Calculated properties

In the lab, BaBiO3 (orthorhombic) shows a density of 7.88 g/cm³. We ran HSE06 on BaBiO3 (barium bismuth oxide) (No. 146) and found that its lattice constant a is 6.093 Å, its cell length c is 16.85 Å, its ρ_calc is 7.252 g/cc and its mean NN distance is 2.237 Å.

When Hf3CN2 (Immm) is calculated with PBEsol, the softest optical mode frequency at q = 0 (negative if unstable) is 136.7 cm-1.